First-principles data

LAK on r2SCAN geometries gives an O atom (bonded to 2 In and 1 Zn; 2.91 Å from the defect) at an O vacancy (charge 0; the missing O was bonded to 2 In and 2 Zn; nearest metals Zn at 2.1 Å, In at 2.3 Å, Zn at 2.3 Å, In at 2.5 Å and Zn at 2.9 Å) in non-crystalline In–Ga–Zn oxide with [In]:[Ga]:[Zn] = 5:1:6 (remark: such values missed their lab check; a learned potential made the glass; it may ionize in a larger cell) a ¹⁷O quadrupole coupling C_Q (eQV_zz/h) of 3.30 MHz.

LAK on r2SCAN geometries gives an O atom (bonded to 2 In and 1 Zn; to 2 In and 2 Zn without the defect; 3.79 Å from the defect) at an O vacancy (charge 0; the missing O was bonded to 1 In, 1 Ga and 2 Zn; nearest metals Zn at 1.7 Å, Zn at 1.7 Å, Ga at 1.7 Å, In at 2.4 Å and In at 3.4 Å) in amorphous InGaZnO4 quenched at 270 K/ps (remark: such values missed their lab check; a learned potential made the glass; includes a lasting rearrangement of the glass) a ¹⁷O quadrupole coupling C_Q (eQV_zz/h) of 4.81 MHz.